A neutral Al vacancy defect (site 1 of 4) in ordered AlTe0.25Se0.25S0.5 [P3m1, no. 156] (32-atom supercell, referenced to the pure elements) was studied in PBE+D3(BJ), where its formation energy equals 2.6 eV.